GaCr2V2Se8 (110) (Imm2, No. 44), 15.1 Å film
functional: HSEsol
remark: doubtful: this k-mesh is coarse for a metal
ionization potential: 6.1 eV

GeGaSbSe (P3m1, No. 156), 2D sheet, 2 layers
functional: LDA
energy of cleavage: 0.2 J m⁻²

InS, Ge_In center in a sheet, 1 in 18
functional: HSE
remark: doubtful: it includes the strain energy of another functional's geometry
energy of substitution: 1.9 eV

Cu8Mg3Sr (P3m1, No. 156)
functional: HSE
density of electronic states g(E) within roughly 0.4 eV on either side of the Fermi level: 0.287 states/eV per atom

CsHO (100) (Pnma, No. 62), 8.8 Å film
functional: LDA
EA: 1.1 eV

AlGa5InSb7 (Cm, No. 8), Sb_Ga⁰ center (site 4 of 5), 28-atom cell
functional: HSE
theoretical occupied-unoccupied gap: 0.000 eV

AgPd6Pt (Fm-3m, No. 225), Fe_Pd center, 1 in 24
functional: HSE
remark: doubtful: the cells may be in different spin or electronic states, so their differences needn't come from the stated change
density of electronic states g(E) within roughly 0.4 eV on either side of the Fermi level: 0.490 states/eV per atom

Zn4Cd2MgS7 (Cm, No. 8), Zn_Cd⁰ center (site 2 of 2), 28-atom cell
functional: r²SCAN
average displacement of first-nearest-neighbor atoms away from the defect site: -0.164 Å
largest host-atom relaxation distance: 0.193 Å